Relaxed structures from a DFT study of the gas-phase oxygen transfer CoCl2 + N2O → CoOCl2 + N2

They can include metastable forms and fragments. Learned potentials proposed many of the starting structures.

A free molecule (2 Cl, 1 Co and 1 O atoms, sextet), relaxed in ωB97X-D3(BJ):
4
pbc="F F F"
Co 0.002 0.013 -0.001
Cl 0.69 -0.884 1.774
Cl -1.531 -0.579 -1.317
O 0.839 1.45 -0.456

The reactants' complex (2 Cl, 1 Co, 2 N and 1 O atoms, quartet), relaxed in ωB97X-D3(BJ):
6
pbc="F F F"
Co -0.05 -0.576 -1.318
Cl -1.828 -1.196 -0.288
Cl 1.488 -0.265 -2.758
N -0.477 0.732 2.416
N 0.109 0.676 1.477
O 0.758 0.63 0.471
